Sc2Mg (C2/m); r²SCAN; net magnetic moment: 0.0 μB per atom
CsMnUS3 (Cmcm); r²SCAN+rVV10; net magnetic moment: 0.3 μB per atom